DFT results

| compound | space group | system | functional | result |
|---|---|---|---|---|
| Mg2Pd3Sb | P-3m1 | - | r2SCAN, with independent particles | Im(ñ) of the film at 365 nm 2.21; film refractive index at 365 nm 1.96 |
| MnN | R3m | - | HSE06 | average volume per atom 11.7 Å³ per atom |
| Sr2FeSbO6 | P21/c | temperature: 300 | r2SCAN+U | 4-phonon to total scattering rate ratio τ_4ph⁻¹/τ_tot⁻¹ for heat-carrying modes (phonon BTE, r2SCAN+U, 300 K) 16.8 %; MFP above which phonons contribute half of κL at 300 K from the Boltzmann transport equation with r²SCAN+U 6.1 nm |
| zinc-blende MgSe | F-43m | - | r2SCAN+rVV10 | maximum M2 (longitudinal acoustic mode) 0.22 10⁻¹⁵ s³/kg; max. Brillouin FOM (n⁷p²/ρv) 10.7 10⁻⁹ m² s/kg; orientation-averaged dn/dp 1.04 10⁻³ per GPa; maximum stress-optic coefficient 10.1 per TPa |
| ordered HgSn0.5Si0.5P2 | I-4 | - | HSE06 | calculated energy gap 1.17 eV |
| ordered Mg0.2Zn0.8Te | I-4 | - | r2SCAN | average volume per atom 29.6 Å³ per atom |
| V5Mn4Ru | P4/mmm | - | r2SCAN | modulus of rigidity (G) 88 GPa; Young's modulus of elasticity 206 GPa |
| Sr3(AsO4)2 | R-3m | (0001) surface | r2SCAN | IP 4.89 eV |
| MgCuIn2 | Cmcm | - | r2SCAN+rVV10 | bulk modulus B 70 GPa |
| KSi2O3N | P6322 | - | Boltzmann equation in the hybrid HSE06 | relative coherence contribution to the lattice thermal conductivity at 300 K (BTE, HSE06) 17.29 %; ratio of κL along the most conductive direction to that along the least conductive at 300 K (Boltzmann transport, HSE06) 1.77; smallest principal value of the HSE06 BTE lattice thermal conductivity tensor at 300 K 3.62 W m-1 K-1; mean relative phonon linewidth at 300 K (HSE06) 3.2 %; orientation-averaged phonon thermal conductivity at 300 K calculated with the HSE06 hybrid functional 4.55 W m-1 K-1 |
| CaRh2O4 | Pnma | - | HSE06 | calculated direct gap Eg^dir 2.80 eV |
| Ba2Sb | I4/mmm | - | r2SCAN+rVV10 | average volume per atom 42.6 Å³ per atom |
| Li4V2F9 | P-3c1 | - | r2SCAN | mean free path above which phonons carry half of the heat at 300 K (Boltzmann transport, r²SCAN) 9.7 nm; four-phonon contribution to the total scattering rate of heat-carrying phonons at 300 K (BTE, r2SCAN) 8.9 % |
| HgGaAlSe4 | I-4 | - | r2SCANh | E_form -0.76 eV per atom |
| inverse perovskite La3InO | - | spin-orbit: if heavy | phonons alone in r2SCAN, at 300 K | electron-phonon resistivity ρe-ph at T = 300 K 26.64 uOhm cm; electron mean free path λ at 300 K (r2SCAN, with any SOC correction) 7.5 nm |
| BiTe | P-3m1 | - | r2SCAN+D4 | net magnetization 0.00 μ_B/atom |
| Sb3TeSe3 | I-43m | - | r2SCAN+rVV10, harmonic | RMS displacement of Te along one axis at 298 K (r2SCAN+rVV10) 0.1434 Å |
| CdGa9Sb9Se | R3m | - | HSE06+D3 | net magnetization 0.00 μ_B/atom |
| ScAu3 | Pmmn | - | r2SCAN | E_form -0.68 eV per atom |
| NiSc7Br12 | R-3 | - | HSE06 | calculated energy gap 1.00 eV |
| ordered Sc0.25Al0.75N | Amm2 | - | r2SCAN with independent particles and HSE06's gap, at long wavelengths | Δn(ω→0) in the IPA 0.021; static refractive index in the independent-particle approximation 2.16 |
| CuHg2BS4 | I-4 | - | r2SCANh | net magnetization 0.00 μ_B/atom |
| Ba2PtGa | R3m | - | r2SCAN | smallest eigenvalue of the plasma frequency tensor 2.49 eV; principal plasma energy ratio ħω_p,mid/ħω_p,max 1; solar absorptance of a flat surface 44 %; T_vis (daylight, 10 nm thick film) 49 %; plasmonic figure of merit −ε′/ε″ at 633 nm 0.69; R at 633 nm 55 % |
| ordered Sc2Se0.5S2.5 | Cm | temperature: 600, bands: hse06, carriers: electrons, doping: 19 | perturbation theory (r2SCAN) | electronic contribution to the dielectric constant as entered in AMSET 7.4 |
| β-SrCN2 | R-3m | - | DD-r2SCANH with spin-orbit coupling | calculated energy gap 5.78 eV |
| As2Se2S | C2/m | - | AMSET without the carriers' screening of phonons (r2SCAN's bands fitted to HSE06's, with spin-orbit coupling) | p-type carrier mobility at 600 K computed with AMSET 9 cm2/V·s; AMSET-calculated p-type power factor maximized over carrier concentration at 600 K 8.7 μW/(cm K²); p-type Seebeck coefficient S (10¹⁹ cm⁻³, 600 K, AMSET) 424 μV K⁻¹; p-type zT_max at 600 K for an assumed κ_lat 0.41; AMSET hole mobility along the second-best axis at 600 K 7 cm2/V·s; polar optical phonon scattering rate of holes in the pure crystal at 600 K 232.0 per ps |
| Ag2MgSiSeS3 | Cm | - | HSE06 | calculated direct gap Eg^dir 2.42 eV |
| SrZrF6 | Cmme | temperature: 300 | HSE06 | highest principal lattice thermal conductivity at 300 K from the Peierls–Boltzmann equation with the HSE06 hybrid functional 2.61 W m-1 K-1; average isotopically pure lattice thermal conductivity at 300 K (BTE, HSE06) 2.09 W m-1 K-1; relative contribution of four-phonon processes to the scattering of heat-carrying modes at 300 K, from the Boltzmann transport equation with HSE06 18.0 %; Λ50 at 300 K (phonon BTE, HSE06) 3.5 nm; BTE-calculated a-axis lattice thermal conductivity κL at T = 300 K at the HSE06 level 2.61 W m-1 K-1; κ_lat along the b axis at 300 K from the phonon Boltzmann equation in HSE06 1.98 W m-1 K-1 |
| Mg4Hg3Ga | P4/mmm | - | r2SCAN+rVV10 | spin polarization of the current (negative for minority spin) 0.00 %; Fermi velocity (RMS average) 14.31 10⁵ m/s; smallest unscreened plasma frequency for any polarisation direction 8.94 eV; resistivity scaling figure of merit ρ0 × λ 8.7 10⁻¹⁶ Ω m²; resistivity times electron mean free path along the axis where the product is smallest 8.5 10⁻¹⁶ Ω m²; (ρλ)_max (worst axis) 9.2 10⁻¹⁶ Ω m² |
| Cr2VTe4 | C2/m | - | r2SCAN+rVV10 | average volume per atom 24.5 Å³ per atom |
| BeCdGe2As4 | I-42m | - | HSE06 | calculated direct gap Eg^dir 0.31 eV; calculated Eg (with SOC) 0.10 eV; mass density 5.27 g cm⁻³; decomposition energy ΔEd (compound minus competing phases) 52 meV atom⁻¹ |
| Hg8Bi | P-1 | (01-1)-oriented surface | r2SCAN+rVV10 | surface energy σ 0.51 J/m^2 |